Calculated properties

Gd₂CuO₄ (gadolinium cuprate) (No. 139) by r²SCAN+rVV10 => crystal density 8.31 g/cm^3, energy above the lowest-energy combination of other phases -15 meV/atom, cohesive energy per atom 6.38 eV/atom
Tl2HfF6 (Fm-3m) by DFT-r2SCAN => crystal density 6.97 g/cm^3, energy above the lowest-energy combination of other phases 62 meV/atom, cohesive energy per atom 4.87 eV/atom
U₂OsIr₅ (No. 123) by DFT-r2SCAN => crystal density 20.81 g/cm^3, cohesive energy per atom 7.44 eV/atom, Fermi-level density of states 0.578 per eV per atom
UVB₄ (No. 55) by DFT-r2SCAN => crystal density 9.14 g/cm^3, energy above the lowest-energy combination of other phases 50 meV/atom, cohesive energy per atom 6.50 eV/atom, Fermi-level density of states 0.64 per eV per atom
CoSn (P6/mmm) by DFT-r2SCAN => crystal density 8.85 g/cm^3, Fermi-level density of states 0.355 per eV per atom
Y₂TaReN₆ (No. 146) by DFT-r2SCAN => crystal density 8.47 g/cm^3, energy above the lowest-energy combination of other phases 25 meV/atom, cohesive energy per atom 6.41 eV/atom
Na₃MoO₃F₃ (No. 146) by DFT-r2SCAN => crystal density 3.42 g/cm^3, energy above the lowest-energy combination of other phases -22 meV/atom, cohesive energy per atom 4.64 eV/atom
SrNb₂O₆ (strontium metaniobate) (No. 162) by DFT-r2SCAN => crystal density 4.73 g/cm^3, cohesive energy per atom 6.62 eV/atom; vs experiment: SrNb2O6 (monoclinic, P21/c): density = 5.11 g/cm³ (298 K)